amorphous multicomponent oxide with In, Ga and Zn cations in a mole ratio of 1:3:6, Ga atom (with a share of the trapped electrons; neighbours O at 1.88, 1.91 and 1.92 Å; nearest metal Zn at 2.56 Å; 1.56 Å from the defect) at an O vacancy (charge 0; the missing O was bonded to 1 Ga and 3 Zn; nearest metals Zn at 1.4 Å, Ga at 1.6 Å, Zn at 2.4 Å, Zn at 2.6 Å and Zn at 3.3 Å) | r²SCAN (remark: not checked against measurements; a learned potential made the glass; includes a lasting rearrangement of the glass; with the core hole its sign may differ) | initial-state Ga 1s binding-energy shift (relative to its element's mean in the defect-free film): -0.23 eV | initial-state Ga 1s binding-energy shift (relative to the same atom without the defect): -0.11 eV
amorphous multicomponent oxide with In, Ga and Zn cations in a mole ratio of 2:3:1, Ga atom (bonded to 4 O; 2.78 Å from the defect) at an O vacancy holding one H (charge -1; as H on metal; the missing O was bonded to 3 In and 1 Ga; nearest metals Ga at 2.0 Å, In at 2.3 Å, In at 2.3 Å, In at 2.4 Å and Ga at 2.8 Å) | r²SCAN (remark: not checked against measurements; a learned potential made the glass; it may ionize in a larger cell; metals trap two of the electrons, and in HSE06 such forms are almost never as stable as charge +1; includes a lasting rearrangement of the glass; without the cell's charged background, about 0.2 eV higher per unit of positive charge; with the core hole its sign may differ) | initial-state Ga 1s binding-energy shift (relative to its element's mean in the defect-free film): -0.26 eV | initial-state Ga 1s binding-energy shift (relative to the same atom without the defect): -0.01 eV